Computed values

Sc₆WO₁₂ in No. 148 was studied in hybrid DFT (HSE06), where its computed band-gap energy equals 4.73 eV.
Within GLLB-SC, Pb₂SnSiP₄ in No. 82 is found to have a computed band-gap energy of 0.49 eV.
Within HISS, Au₃Zn₈ in No. 12 is found to have a computed band-gap energy of 0.00 eV.
Within DFT (r2SCAN), AuSn2 in Pbca is found to have a computed band-gap energy of 0.00 eV. As measured, it has a band gap of 0 eV (a metal, no gap).
SrRhCl₆ in No. 166 was studied in PBEsol+DMFT, where its computed band-gap energy equals 0.00 eV.
CsCl-type NiMn (ε = +2% along [001], all other strain components zero) was studied in hybrid DFT (HSE06), where its computed band-gap energy equals 0.00 eV. In experiments on unstrained NiMn (L1_0, P4/mmm), the band gap is 0 eV (a metal, no gap).
Ba2SiTeSe3 in P21/m was studied in hybrid DFT (HSE06), where its computed band-gap energy equals 2.70 eV.
Sn₃Te₄ in No. 166 (biaxial ε_∥ = +1.5%, (0001) plane) was studied in r2SCAN+rVV10, where its computed band-gap energy equals 0.00 eV.
tungsten carbide (WC) in No. 141 was studied in BEEF-vdW, where its computed band-gap energy equals 0.00 eV. As measured, WC (P-6m2) has a band gap of 0 eV (a metal, no gap).
Within HSE06+D3(BJ), C2H12Ga2N2 in P21/c (at 2 GPa) is found to have a computed band-gap energy of 5.87 eV.
TiRuRhIn in No. 216 was studied in WC, where its computed band-gap energy equals 0.00 eV.
Within mBEEF, TiRh in No. 123 is found to have a computed band-gap energy of 0.00 eV. Experiment gives TiRh (phase not stated) a band gap of 0 eV (a metal, no gap).
TaMnIr₂ in No. 123 (++− spin pattern) was studied in BLYP, where its computed band-gap energy equals 0.00 eV.
Within optB88-vdW, Cs2Na2ZrSe4 in C222 is found to have a computed band-gap energy of 2.47 eV.
In₄Ga₂P₅As in No. 156 (+1.5% axial strain in the [1-100] direction) was studied in evGW0@r2SCAN, where its computed band-gap energy equals 0.91 eV.
Sn3Ni2 in P-3m1 was studied in DFT-LDA, where its computed band-gap energy equals 0.00 eV.
W5MoN6 in P3m1 (+1% biaxial strain in the (0001) plane) was studied in DFT (PBEsol), where its computed band-gap energy equals 0.00 eV.
Within hybrid DFT (HSE06), TiSTe in R-3m is found to have a computed band-gap energy of 0.00 eV.
Rb₂GeClBr₅ in No. 107 was studied in CAM-B3LYP, where its computed band-gap energy equals 4.83 eV.
Within WC, LiB in P63/mmc (on the lattice of RhB) is found to have a computed band-gap energy of 0.00 eV.
MoSbO5 in C2/c (at 4 GPa) was studied in optB88-vdW, where its computed band-gap energy equals 0.00 eV.
Within hybrid DFT (HSE06), BeHg₃S₄ in No. 215 (external pressure of 0.5 GPa) is found to have a computed band-gap energy of 1.39 eV.
GeSb₄S₇ in No. 164 was studied in HSEsol, where its computed band-gap energy equals 0.72 eV.
NaLiSc₂S₄ in No. 156 (external pressure of 8 GPa) was studied in evGW0@r2SCAN, where its computed band-gap energy equals 3.07 eV.
yttrium heptatantalate (YTa₇O₁₉) in No. 188 (+1.5% (0001) biaxial strain, out-of-plane dimension fixed) was studied in CAM-B3LYP, where its computed band-gap energy equals 7.83 eV.
SrPbCu4O6 in C2/m (-4.5% uniaxial strain along [100]) was studied in hybrid DFT (HSE06), where its computed band-gap energy equals 0.00 eV.
Within PBEsol+DMFT, Sc₂MnTiO₆ in No. 146 is found to have a computed band-gap energy of 2.76 eV.
Within AM05, PbMgS2 in P3m1 (at 2 GPa) is found to have a computed band-gap energy of 1.09 eV.
Ta₂MoS₄Te₂ in No. 156 was studied in DFT-LDA, where its computed band-gap energy equals 0.00 eV.
Li₄CoN₂ in No. 71 was studied in r2SCAN+rVV10 (remark: doubtful: the gap is so narrow that the bands may be crossed or inverted), where its computed band-gap energy equals 0.10 eV.
potassium cyanide (KCN) in No. 59 was studied in hybrid DFT (HSE06), where its computed band-gap energy equals 6.98 eV.
RbCrSe2O8 in P-3 (on the lattice of RbCrS2O8) was studied in LC-ωPBE, where its computed band-gap energy equals 10.76 eV.